VFe2Rh5 intermetallic (Pbam, orthorhombic) by DFT-r2SCAN => V/N 13.6 A^3/atom
LiYCoF6 (lithium yttrium cobalt fluoride) (P42nm, tetragonal) by r²SCAN+U => V/N 12.7 A^3/atom
AuAg2AsS4 (I-4, tetragonal) by DFT-r2SCAN => electron band mass 0.09 m_e
W3NiRh4 intermetallic (I4/mmm, tetragonal) by DFT-r2SCAN => absorptive part ε2 of the interband dielectric function averaged from 800 to 2500 nm 54
CaYPtGa (Amm2) by DFT-r2SCAN => ΔHf -0.88 eV atom⁻¹
CrPaTiO6 (P-31c) by r²SCAN+U => Ti–O nearest-neighbor distance 1.97 angstrom, Cr–O nearest-neighbor distance 2.06 angstrom, Pa–O nearest-neighbor distance 2.18 angstrom
Rb2TlVI6 (rubidium thallium vanadium iodide) (R-3, rhombohedral) by r²SCAN+U+rVV10 => V/N 42.0 A^3/atom
Fe3NiPt4 intermetallic (Pmma, orthorhombic) by DFT-r2SCAN => magnetisation μ0M 1.28 T, spin polarization at the Fermi level -37 %